Q: What does DFT (PBEsol) give for trigonal TiSiC2 (space group P3m1, trigonal) (-0.8% biaxial strain in the (11-20) plane)?
A: The unit-cell edge length a is 3.232 Å, the unit-cell parameter c is 5.012 Å, the calculated density is 3.635 g/cm³, the average distance from each atom to its closest neighbor is 1.908 Å, the smallest first-neighbour distance of carbon is 1.878 Å and the maximum distance from C to its first-shell neighbors is 2.106 Å.

Q: What does PBE+D3(BJ) give for trigonal ordered HfS0.5Se1.5 (space group P3m1, trigonal)?
A: The enthalpy of formation is -1.42 eV atom⁻¹.

Q: What does revPBE give for zinc blende MgO (on the lattice of ZnO)?
A: The calculated electronic band gap is 3.80 eV.
In the lab, unstrained MgO (Fm-3m) shows a band gap of 7.7 eV (approximate).

Task: estimate the rev-vdW-DF2 result for trigonal ordered GaSe0.75S0.25 (space group P3m1, trigonal).
Answer: conduction-band effective mass 0.13 m₀

Task: estimate the CHGNet 0.3.0+D3(BJ) (machine-learned potential) result for TaNbO5 (space group Pm) (-0.75% uniaxial strain along [001]) (remark: doubtful).
Answer: strain-induced change in total energy 0.294 meV per atom and uniaxial normal stress (compression negative) -0.852 GPa

Task: estimate the DFT (PBEsol) result for 21R-SiC (+0.75% uniaxial strain along [0001]).
Answer: calculated electronic band gap 1.71 eV
When unstrained SiC (21R, R3m) is measured, the band gap is 2.86 eV (4.2 K, indirect, exciton gap (exciton binding energy not added)).

Task: estimate the revPBE result for orthorhombic TiW (space group Cmmm, orthorhombic) (-2% biaxial strain in the (001) plane).
Answer: calculated electronic band gap 0.00 eV

Q: What does DFT (r2SCAN) give for cubic NaBr (space group Pm-3m, cubic) (on the lattice of NaCl)?
A: The conduction-band effective mass is 0.30 m₀.

Q: What does PET-OMAD-S (machine-learned potential) give for monoclinic Ag3Cu3Sn2 (space group Pm, monoclinic)?
A: The bulk modulus B0 is 103 GPa.

Task: estimate the DFT (PBEsol) result for rhombohedral In4AlP3Sb2 (space group R3m, rhombohedral).
Answer: calculated density 4.916 g/cm³, average distance from each atom to its closest neighbor 2.577 Å, unit-cell edge length a 4.267 Å, unit-cell parameter c 52.86 Å and average Al-site bond length (4 nearest neighbors) 2.565 Å

Q: What does MACE-MPA-0+D3(BJ) (machine-learned potential) give for Sn5S8Se2 (space group P-3m1) (P-3m1 order with 20% unlike pairs)?
A: The bulk modulus B0 is 38 GPa.

Q: What does SCAN give for monoclinic IrPdNi2Si4 (space group Pm, monoclinic) (+1% biaxial strain in the (010) plane)?
A: The mean density of states in a window of roughly ±0.2 eV centred on EF is 0.261 states/eV per atom.

Q: What does DFT (PBE) give for orthorhombic HfPdSi2 (space group Pmma, orthorhombic)?
A: The calculated density is 8.674 g/cm³, the average distance from each atom to its closest neighbor is 2.574 Å, the unit-cell edge length a is 7.402 Å, the unit cell dimension b is 3.677 Å, the unit-cell parameter c is 4.798 Å and the average Pd-site bond length (6 nearest neighbors) is 2.575 Å.

Task: estimate the MACE-MPA-0 (machine-learned potential) result for trigonal HgTiCO (space group P3m1, trigonal) (remark: without LO-TO splitting).
Answer: ω_max(Γ) 614 cm^-1

Task: estimate the HSE06@PBE result for rock salt LiCl (space group Fm-3m, cubic) (+0.8% biaxial strain in the (110) plane).
Answer: calculated electronic band gap 7.77 eV
In the lab, unstrained LiCl (rock salt, Fm-3m) shows a band gap of 9.4 eV (mostly low-temperature values).

Task: estimate the DFT-LDA result for MgY2GeS6 (space group P-6m2).
Answer: mean density of states in a window of roughly ±0.2 eV centred on EF 0.375 states/eV per atom